Computed values

crystal & symmetry & functional & bulk modulus [GPa] \\
\hline
CaLa$_8$Rh$_4$ & C2/m, #12 & r²SCAN & 32 \\
Cu$_5$Au$_6$Ga & P2/m, #10 & r²SCAN & 152 \\
Ta$_3$SiN & Cmcm, #63 & r²SCAN & 266 \\
MoTeSe & R3m, #160 & r2SCAN+rVV10 & 45 \\